{"formula": "RhCl(PF3)2(a) → Rh(PF3)2(a) + Cl(a) on the Rh(111) surface with a preadsorbed boron density of 23.5 atoms/nm²", "case": "lateral cell area: 1.57 nm²", "xc": "r2SCAN+rVV10//rev-vdW-DF2", "remark": "the same calculation in rev-vdW-DF2 missed its lab check on clean surfaces' barriers; the layer has a lower arrangement that the search missed; the surface itself rearranges; the search may have missed a lower arrangement of the layer; no saddle, and the path may rise further; the slab's lower magnetic state isn't used", "maximum energy along the proposed reaction path, relative to the gas-phase reactant [eV]": -4.12}
{"formula": "Si2H6* dissociation to 2 SiH3* on Mo(110) pre-covered with 7.1 F atoms/nm²", "case": "lateral cell area: 1.12 nm²", "xc": "rev-vdW-DF2", "remark": "this method missed its lab check on clean surfaces' barriers; the layer rearranges into a higher form than its reference, and a lower one may exist; no saddle, and the path may rise further", "maximum energy along the proposed reaction path, relative to the gas-phase reactant [eV]": -3.24}